DFT results

With revPBE+D3(BJ), we obtain for the (10-10) 4H-SiC surface (space group P6_3mc, #186) (d_slab = 10.7 Å, hydrogen termination) an electron affinity of 2.32 eV.